Simulation summary

PBEsol gives an isolated Hf atom adsorbed at the B-type ledge of Pd(111) (triangular microfacet geometry) (remark: the same calculation in r2SCAN+rVV10 missed its lab check on barriers; the adatom is metastable, as it's lower once it enters or rearranges the surface; a lower route may have been missed; the program warned about an electronic state) a step-edge diffusion barrier (hopping along the step's foot) of 0.456 eV.
r2SCAN+rVV10 predicts that an isolated Cr atom adsorbed at the B-type ledge of Ru(0001) (triangular microfacet geometry) (remark: this method missed its lab check on barriers; the program warned about an electronic state; functionals disagree on its spin; the slab's magnetism may be an artefact) has a step-edge diffusion barrier (hopping along the step's foot) of 0.228 eV and a step-descent barrier by hopping, from the upper step edge of 0.567 eV.